AlSiO₃ (P-31m), electron carriers | HSE06 + SOC | thermopower S with 1e+18 carriers/cm³ at 300 K -752 μV/K | thermopower S with 1e+19 carriers/cm³ at 300 K -554 μV/K | thermopower S with 1e+20 carriers/cm³ at 300 K -358 μV/K | thermopower S with 1e+21 carriers/cm³ at 300 K -179 μV/K